DFT results

Formula  Space group  Functional  Result
PtNi₅Ti₆  P1̄  DFT-r2SCAN  electric field gradient Vzz at Pt -15.4 ×10²¹ V/m²; EFG asymmetry parameter η at the Pt site 0.79
Hg₂CN₂Cl₂  P2₁/c  DFT-r2SCAN  electric field gradient Vzz at C -4.22 ×10²¹ V/m²; EFG asymmetry parameter η at the C site 0.20
Zn₃PtPd₂Zr₃  P6̄2m  DFT-r2SCAN  electric field gradient Vzz at Pt 13.2 ×10²¹ V/m²; EFG asymmetry parameter η at the Pt site 0.00
TaAuCs₂Se₄  Fddd  r2SCAN+rVV10  electric field gradient Vzz at Au -13.7 ×10²¹ V/m²; EFG asymmetry parameter η at the Au site 0.15